Simulation summary

At the r2SCAN meta-GGA level, Ti$_{4}$NbPt$_{5}$ (P4/mmm) shows an average Bader charge of Ti of 1.41 e, an average Bader charge of Nb of 1.12 e and an average Bader charge of Pt of -1.35 e. According to r2SCAN meta-GGA, NaAgZrSe3 (P21/m, monoclinic) has an average Bader charge of Na of 0.88 e, an average Bader charge of Ag of 0.14 e, an average Bader charge of Zr of 2.04 e and an average Bader charge of Se of -1.02 e. At the r²SCAN+U level, MgNb$_{4}$VO$_{12}$ (P1) shows an average Bader charge of Mg of 1.76 e, an average Bader charge of Nb of 2.86 e, an average Bader charge of V of 1.66 e and an average Bader charge of O of -1.24 e. At the r2SCAN meta-GGA level, MgHfPdPt (F$\bar{4}$3m) shows an average Bader charge of Mg of 1.60 e, an average Bader charge of Hf of 1.81 e, an average Bader charge of Pd of -1.30 e and an average Bader charge of Pt of -2.11 e.